According to ωB97M-V//ωB97X-D3(BJ), gaseous SeH(NEtMe) (name: (ethylmethylamido)hydridoselenium) has a Se 4p share of the orbital emptied by vertical ionization of 93 % and a root-mean-square radius of the orbital emptied by vertical ionization of 1.5 Å.
At the ωB97M-V//ωB97X-D3(BJ) level, gaseous SeEt2 (name: diethylselenium) shows a Se 4p share of the orbital emptied by vertical ionization of 92 %, a H 1s share of the orbital emptied by vertical ionization of 4 % and a root-mean-square radius of the orbital emptied by vertical ionization of 1.6 Å.
According to ωB97M-V//ωB97X-D3(BJ), gaseous SeHI (name: hydridoiodoselenium) has a Se 4p share of the orbital emptied by vertical ionization of 60 %, a I 5p share of the orbital emptied by vertical ionization of 40 % and a root-mean-square radius of the orbital emptied by vertical ionization of 1.9 Å.
At the ωB97M-V//ωB97X-D3(BJ) level, gaseous SeH(iPr) (name: hydrido(isopropyl)selenium) shows a Se 4p share of the orbital emptied by vertical ionization of 95 % and a root-mean-square radius of the orbital emptied by vertical ionization of 1.5 Å.